a-InGaZnO4 cooled at a rate of 3 × 10¹² K/s, O atom (bonded to 3 Ga; 3.80 Å from the defect) at interstitial H (charge +1; as a hydroxyl; nearest metals Ga at 2.4 Å, In at 2.6 Å, Zn at 2.7 Å, Zn at 2.7 Å and Ga at 2.9 Å) by LAK on r2SCAN geometries (remark: such values missed their lab check; a learned potential made the glass) → quadrupole coupling C_Q of ¹⁷O 4.30 MHz